First-principles data

Calculations on an In atom (bonded to 5 O; 3.52 Å from the defect) at an O vacancy holding one H (charge +1; as H on metal; the missing O was bonded to 2 In and 1 Ga; nearest metals Ga at 1.9 Å, In at 2.1 Å, In at 2.5 Å, Ga at 3.5 Å and In at 3.5 Å) in InGaZnO₄ (amorphous, quench rate = 270 K/ps) with r2SCAN meta-GGA (remark: not checked against measurements; a learned potential made the glass; without the cell's charged background, about 0.2 eV higher per unit of positive charge; with the core hole its sign may differ) yield an initial-state In 1s core-level binding energy shift relative to the In average in the defect-free film of 0.09 eV and a ΔEB(In 1s, initial state) with respect to the same site in the defect-free cell of 0.11 eV.